Computed values

r2SCAN+rVV10 predicts that Mn-site Zn (ZnMn) in G-phase MnAl12 (1 in 4) has an electronic density of states near the Fermi level (within about 0.4 eV) of 0.336 states/eV per atom.
r2SCAN+rVV10 gives Cr substituting for Au in Au3Cu (Pm-3m) (1 in 24) an electronic density of states near the Fermi level (within about 0.4 eV) of 0.288 states/eV per atom, a spin polarisation in the vicinity of the Fermi level of -0.61 %, a net magnetic moment of the simulation cell (spin only) of 4.098 Bohr magnetons and a largest atomic spin magnetic moment of 3.815 Bohr magnetons.
rVV10 gives a neutral vacant Te site (VTe) (site 1 of 3) in TaW3Se5Te3 (P3m1) (48-atom cell) (remark: doubtful: the cells may differ in a second way, such as a distortion that only some of them made, so their differences needn't come from the stated change) an electronic density of states near the Fermi level (within about 0.4 eV) of 0.332 states/eV per atom.
TM predicts that SrY4Se5 (R-3m) has an electronic density of states near the Fermi level (within about 0.4 eV) of 0.415 states/eV per atom.
LDA predicts that Fe6SnSi (P4/mmm) has an electronic density of states near the Fermi level (within about 0.4 eV) of 1.052 states/eV per atom, a spin polarisation in the vicinity of the Fermi level of -9.89 % and a largest atomic spin magnetic moment of 2.537 Bohr magnetons.
LDA predicts that Ca substituting for Mg in MgWRh6 (P4/mmm) (1 in 4) has an electronic density of states near the Fermi level (within about 0.4 eV) of 0.886 states/eV per atom.
r2SCAN+SOC predicts that Al-site Hg (HgAl) (next to 8 Al and 4 Nb) in Ti2TaNbAl12 (P4/mmm) (8.33% Hg) has an electronic density of states near the Fermi level (within about 0.4 eV) of 0.400 states/eV per atom.
r2SCAN gives a neutral vacant N site (VN) (site 2 of 3) in Zr3Nb2MoN6 (P-6m2) (48-atom cell) an electronic density of states near the Fermi level (within about 0.4 eV) of 0.440 states/eV per atom.
r2SCAN+SOC gives Zn-site Cd (CdZn) (next to 12 Ni, 1 Zn and 3 Zr) in ZrNi8Zn3 (P3m1) (1 in 9) an electronic density of states near the Fermi level (within about 0.4 eV) of 0.959 states/eV per atom.
r2SCAN gives a neutral Co-on-Si antisite defect (CoSi) in CaCo2SiP (I4mm) (25-atom cell) an electronic density of states near the Fermi level (within about 0.4 eV) of 0.588 states/eV per atom.
r2SCAN predicts that IrMoO5 (Amm2) (remark: doubtful: the average over energy may be far from the value at the Fermi level itself, and can even change the other way) has an electronic density of states near the Fermi level (within about 0.4 eV) of 0.298 states/eV per atom.
r2SCAN predicts that Co substituting for V (site 1 of 2) in V2O3 (Ia-3) (1 in 16) has an electronic density of states near the Fermi level (within about 0.4 eV) of 0.412 states/eV per atom, a spin polarisation in the vicinity of the Fermi level of 99.56 %, a net magnetic moment of the simulation cell (spin only) of 32 Bohr magnetons and a largest atomic spin magnetic moment of 2.612 Bohr magnetons.
LDA predicts that Ni2PTe2 (P63/mmc) has an electronic density of states near the Fermi level (within about 0.4 eV) of 0.562 states/eV per atom.
SOGGA gives Ti-site Zr (ZrTi) (14-fold site) in HfTi3Al2 (P-3m1) (5.56% Zr) an electronic density of states near the Fermi level (within about 0.4 eV) of 0.977 states/eV per atom.
HISS gives TiRh4Zn2Ga (P4/mmm) an electronic density of states near the Fermi level (within about 0.4 eV) of 0.178 states/eV per atom.
TM gives Ir-site Pd (PdIr) in RuIr3 (P63/mmc) (1 in 18) an electronic density of states near the Fermi level (within about 0.4 eV) of 1.118 states/eV per atom.